First-principles data

According to rev-vdW-DF2, C2H4* + O* -> CH2CH* + OH* on Ir (211) has a transition-state C–H bond length for the bond being broken of 1.53 Å, a H-O bond length in the transition state (forming bond) of 1.34 Å, an imaginary frequency of the transition state (magnitude, rigid slab) of 1648 cm^-1, a net Bader charge of the adsorbate at the transition state of -0.71 e and a ZPE difference between transition state and initial state of -0.15 eV.

According to rev-vdW-DF2, the dissociation of adsorbed CH3OH into adsorbed CH2OH and H on Mo(110) has a transition-state C–H bond length for the bond being broken of 1.48 Å, an imaginary frequency of the transition state (magnitude, rigid slab) of 1091 cm^-1, a net Bader charge of the adsorbate at the transition state of -0.36 e and a ZPE difference between transition state and initial state of -0.17 eV.

At the rev-vdW-DF2 level, the reaction Ru(Me-amd)2(CO)2* → Ru(CH3NC(CH3)NCH2)(Me-amd)(CO)2* + H* on Ru(0001) precovered with 5.0 H per nm² (1.59 nm² cell, Me-amd: N,N'-dimethylacetamidinate) (remark: the search may have missed a lower arrangement of the layer) shows a transition-state C–H bond length for the bond being broken of 1.51 Å, an imaginary frequency of the transition state (magnitude, rigid slab) of 982 cm^-1, a net Bader charge of the adsorbate at the transition state of -0.98 e and a ZPE difference between transition state and initial state of -0.17 eV.

At the rev-vdW-DF2 level, the reaction Rh(MeCp)(chd)* → Rh(cyclo[C(CH2)CHCHCHCH])(chd)* + H* on Rh(111) (chd: 1,3-cyclohexadiene) shows a transition-state C–H bond length for the bond being broken of 1.43 Å, an imaginary frequency of the transition state (magnitude, rigid slab) of 825 cm^-1, a net Bader charge of the adsorbate at the transition state of 0.16 e and a ZPE difference between transition state and initial state of -0.13 eV.